Computed values

With DFT (PBEsol), we obtain for monoclinic (P21/c) HfO2 (clamped to the polar phase's (011) plane at -3% biaxial strain, in its own lowest orientation) (remark: not checked against measurements) a mean static dielectric constant at fixed strain of 19.4, a static permittivity normal to the film (at fixed strain, with its long axis at about 45° to the film's normal, its twofold axis in the film's plane and the normal within its acute angle) of 17.6, an orientationally averaged ε∞ of 4.93, a minimum principal static dielectric constant (clamped, constant strain) of 15.5, an intermediate principal clamped static permittivity ε^S of 19.1 and a maximum principal static dielectric constant, strain-clamped of 23.5.
With ωB97M-V//ωB97X-D3(BJ), we obtain for the gas-phase dissociation GeCl2(NEt2)⁻ → GeCl2 + NEt2⁻ (remark: not checked against measurements) a dissociation energy (T = 0 K) of 3.55 eV.
With ωB97M-V without VV10//ωB97X-D3(BJ), we obtain for gaseous WCp2H2 (name: bis(cyclopentadienyl)dihydridotungsten) an electric dipole moment of 1.54 D.
Calculations on an isolated neutral Mg–Al atom pair (lowest state found, E(AB) − E(A) − E(B)) with scalar-relativistic ωB97M-V (remark: not checked against measurements) yield an interatomic potential energy U(r) at r = 2.4 Å of 0.239 eV and an interatomic potential energy U(r) at r = 2.6 Å of -0.095 eV.
With r2SCAN+rVV10, we obtain for one Kr atom in amorphous SiCN:H with a hydrogen content of 21 at.% (simulation cell Si46N32C26H28) (TS at the diffusion bottleneck of one supercell, ring containing 6 Si, 3 C and 3 N, centred 1.18 Å from the nearest atom of the undistorted network, closest approach Kr···H 2.02 Å) (remark: the glass is a bond-switching model) an atoms-in-molecules (AIM) charge on krypton of -0.02 e, a max. glass-atom displacement of 2.78 Å and a strain energy of the glass network of 3.14 eV.
Calculations on As-substituted 4H-SiC (P63mc, 2.08% of C atoms replaced, dopant density 1.0×10²¹ cm⁻³) (neutral impurity under periodic boundary conditions, hexagonal-layer site surrounded by 4 Si, site-symmetry group 3m, cell held at the undoped r2SCAN lattice, without spin-orbit coupling) with HSE06 on r2SCAN geometries (remark: not checked against measurements; another form is close in energy, and other methods may prefer it) yield a doping-induced valence band edge shift (aligned at the host cores) of 0.026 eV, a spectral weight retained by the valence band edge of 96 %, an As character of the VBM of 4.4 %, a conduction-band shift ΔEc relative to the undoped crystal, aligned at the host cores of -0.113 eV, a retained spectral weight at the conduction band minimum (CBM) of 99 % and an arsenic character of the conduction band edge of 1.8 %.
Calculations on the reaction CH3CH2C(O)CHCHCCH* → CH3CHC(O)CHCHCCH* + H* on Mo(110) with optB88-vdW//rev-vdW-DF2 (remark: the same calculation in rev-vdW-DF2 missed its lab check) yield a forward activation barrier from the adsorbed reactant of 0.49 eV and an energy of the activated complex relative to the reactant in the gas phase of -5.50 eV.
With CCSD(T)//PBE0-D3(BJ), we obtain for the gas-phase reaction Cu(OMe) → CuH + HCHO (remark: not checked against measurements; a large T1 diagnostic) a heat of reaction at 298 K (ΔH, negative if exothermic) of 70.5 kJ mol⁻¹.
With hybrid DFT (HSE06), we obtain for F migration by the vacancy mechanism in rutile SnO2 (P42/mnm) (path: the lowest for long-range travel, on O's site, paired with a vacancy of O, charge +3) (remark: the pair may not be bound; a rival form or path lies close; not checked against measurements) a lowest eigenvalue of the saddle-point elastic dipole tensor relative to the orientation-averaged ground state (positive for lattice expansion) of -4.9 eV, a middle principal value of the elastic dipole difference between the transition state and the orientational average of the ground state, positive for expansion of 0.1 eV and a max. principal value of the migration dipole tensor, transition state minus orientational average of the ground state (> 0 for expansion) of 3.2 eV.
Calculations on the band of the symmetric stretch of H bonded to two Si (one mode per cell) at the reacting site after the step Si2H6(g) → Si2H5* + H* (at the two atoms of one dimer (bare Si and bare Si)) on clean (2 × 1) Si(001) surface (supercell cross-section 2.4 nm²) with r2SCAN+rVV10 (remark: the product may have lower forms) yield a share of the assigned vibration in the band of 71 %.
With r2SCAN+rVV10, we obtain for the reaction O-H* + RuCpEt(CO)2 → O-RuEt(CO)2* + CpH (RuCpEt(CO)2 = dicarbonyl(cyclopentadienyl)(ethyl)ruthenium) on Cu2O(100) with 5.6 bridging OH per nm² (a model of copper's native oxide) (1.43 nm² cell) a zero-point energy of the transition state less that of the separated reactants of -0.12 eV.
Calculations on the aqueous cleavage of the Si-H bond of Si(NH2)3-H (a cluster model of hydrogen-rich nitride or polysilazane) by water (model with 3 extra explicit waters, reacting associatively in pure water) with LC-ωPBE-D3(BJ)/SMD//B3LYP-D4 (remark: this method missed its lab check; the change with temperature is unreliable; probably overstates the barrier, as another protonated group would leave first) yield a common logarithm of the transition-state theory (TST) rate per bond per second in pure water at 80 °C of -1.2 and a common logarithm of the transition-state theory (TST) rate per bond per second in pure water at 160 °C of 1.0.
Calculations on gaseous Ni(CO)3(SMe2) (name: tricarbonyl(dimethyl sulfide)nickel) with ωB97X-D3(BJ) yield a distance from central Ni to ligand C of 1.814 Å, a distance between the nickel and sulfur atoms of 2.293 Å, a θ_min(C–Ni–C) of 112 °, a largest C–Ni–C bond angle of 113 °, a smallest ∠(C–Ni–S) of 105 ° and a maximum C-Ni-S angle of 106 °.
Calculations on cyclo[CH(Si)CHCHCHCH] adsorbed on Ni/Si-terminated NiSi(010) (axes b < a < c) with RPBE//rev-vdW-DF2 (remark: the same calculation in rev-vdW-DF2 missed its lab check) yield a formation energy relative to SiH4(g), CH4(g) and H2(g) of 6.29 eV.
Calculations on a B_Ga-N_i pair in GaN (energetically preferred configuration in each charge state) with DD-r2SCAN (remark: not checked against measurements) yield a relaxation volume in charge state 0 of -1.5 Å3, a dE_f/dε for biaxial strain in the (001) plane, tension positive, q = 0 of -51 meV/%, a strain derivative of the defect formation energy for uniaxial stress along [100] (tensile strain positive), charge state 0, minimum over defect orientations of -72 meV/% and a dE_f/dε for uniaxial stress ∥ [100] (ε > 0 in tension, q = 0, max. over orientations) of 93 meV/%.
Calculations on an isolated neutral In–Os atom pair (head-on impact, CM-frame energies, lowest electronic state obtained) with scalar-relativistic Hartree-Fock (remark: not checked against measurements) yield a r_min(E = 300 eV) of 0.991 Å, a r_min(E = 1000 eV) of 0.745 Å and a r_min(E = 3000 eV) of 0.549 Å.
Calculations on Al single atom on free-standing 1L h-BN with a 5-7-7-5 Stone-Wales defect (adsorbed from below) with r2SCAN+rVV10 (remark: the atom heals the defect) yield a Bader partial charge of aluminum of 0.63 e, a Hirshfeld spin moment of Al of 0.34 μ_B, a total magnetisation of 1 μ_B, a nearest-neighbor Al–N distance of 2.28 Å and a nearest-neighbor Al–B distance of 2.40 Å.
Calculations on a free-standing (001) film of 2 cation layers cut from tetragonal (P42/nmc) ZrO2 (indexed on a 3.6 × 3.6 × 5.2 Å cell, in-plane lattice relaxed, with areas as cut, bare) with r2SCAN+rVV10 (remark: this method missed its lab check) yield an interlayer relaxation between cation layers 1 and 2 relative to the bulk (numbered from the surface, averaged over both faces) of -7.2 %.
Calculations on SO2 adsorbate on the clean (111) surface of rhodium (undissociated, 1.01 molecules/nm²) with vdW-DF2 (remark: the same calculation in r2SCAN+rVV10 missed its lab check) yield an adsorption energy, negative when adsorption is favourable of -1.13 eV.
With ωB97M-V/SMD//B3LYP-D4, we obtain for the aqueous cleavage of the Sn-O bond of Sn(OH)3-OSn(OH)3 (a cluster model of SnO2) by water (helped by NH3) (3 further explicit waters, etchant at 1 mol/L, hydrolysis) (remark: this method missed its lab check; the metal has fewer neighbors than in many solids, so may react far more easily than its film; the metal may hold too few waters; ωB97M-V's barriers on metals are below measured ones; forms with a further bridge, which can be much lower, were left out) a largest free energy barrier at 25 °C measured from the reactants or any preceding minimum of 41.2 kJ mol⁻¹ and a log₁₀(k_TST/s⁻¹) per bond (25 °C, [etchant] = 1 M) of 5.6.
Calculations on gaseous Hf(NH2)2(NMe2) (name: diamido(dimethylamido)hafnium) with ωB97X-D3(BJ) yield a q_Hirshfeld(Hf) of 0.55 e, a Hirshfeld charge per amido ligand of -0.20 e, a Hirshfeld group charge q(NMe₂) of -0.15 e, an integrated spin density on the Hf atom (Hirshfeld partitioning) of 0.93, a Hirshfeld spin population of each amido (NH₂) group of 0.02 and an integrated spin density on the dimethylamido moiety (Hirshfeld partitioning) of 0.03.
With DFT (r2SCAN), we obtain for carbon on oxygen's site with extra hydrogen near the interface of amorphous SiO2 on amorphous InGaZnO4, model 2 (a-SiO2 side of interface 1, d = 1.7 Å) (remark: one site in one model; one charge is only metastable; the same calculation in HSE06 missed its lab check) a (+1/0) charge transition level above the a-InGaZnO4 VBM of 1.86 eV.
Calculations on the gas-phase reaction GeMe3Cl → GeMe3 + Cl with r2SCAN-D4//PBE0-D3(BJ) yield a bond dissociation energy at 298 K (as an enthalpy) of 432.1 kJ mol⁻¹.
Calculations on iodine incorporated at one Si lattice site 1.4 Å beneath the NiSi2(111) surface (Si-terminated) with BEEF-vdW on rescaled rev-vdW-DF2 geometries (remark: the same calculation in rev-vdW-DF2 missed its lab check on pure metals; metastable, as the impurity lies over 1 eV lower away from the site) yield a substitution energy ΔE_sub (I source: HI gas minus 0.5 H2, Si sink: solid Si) of 4.05 eV and a segregation energy relative to the equivalent site 4.6 Å below the surface (negative if this site is favored) of 0.01 eV.